DFT results

F impurity at the Σ7 (321)[-111] symmetric tilt grain boundary of face-centered cubic Ir, most stable site, one solute atom per 0.83 nm²
functional: r2SCAN
d_min(F-Ir) at the F solute: 2.17 Å
q_Bader of the F solute: -0.67 e
Voronoi atomic volume of segregated F: 15.6 Å^3